formula  symmetry  case  theory  directionally averaged κL at room temperature from the r2SCAN phonon BTE with one element's mass altered [W/mK]  largest principal value of the r2SCAN BTE lattice thermal conductivity tensor at room temperature with the mass of one element artificially altered [W/mK]  lowest directional κL at room temperature (r2SCAN, phonon BTE, mass of one element altered) [W/mK]  r2SCAN-BTE phonon thermal conductivity anisotropy factor (highest/lowest direction) at room temperature after changing the atomic mass of one element  direction-averaged κL at room temperature without isotope scattering (r2SCAN phonon BTE, modified atomic mass for one element) [W/mK]  mean phonon Γ/ω at room temperature (r2SCAN BTE, atomic mass of one species altered) [%]
CuGaSeS  I2_12_12_1, orthorhombic  temperature: 300, mass of: Cu, mass: 107.9  Boltzmann equation in r2SCAN, with Cu's mass set to 107.9  4.62  4.72  4.51  1.05  4.65  2.38